DFT results

formula & system & functional & remark & log10 of the uptake rate on Ir(111) over that on SiO2 (150 °C) \\
\hline
clean (111) surface of iridium in comparison with amorphous SiO$_{2}$ bearing 4.1 OH per square nanometer & initial uptake of tricarbonyl(trimethylenemethane)ruthenium with no inhibitor, under 10 Pa of precursor & transition-state theory on optB88-vdW//r2SCAN+rVV10 (no better than guessing on published processes) & r2SCAN+rVV10 missed its lab check on sticking probabilities; first steps on ideal surfaces, not a film's selectivity; one patch of a glass that a learned potential made; the reference surface relaxed to a lower form; the slab has a lower form; this approach missed its lab check on selectivity; uptake on Ir(111) may be too high & 4.6 \\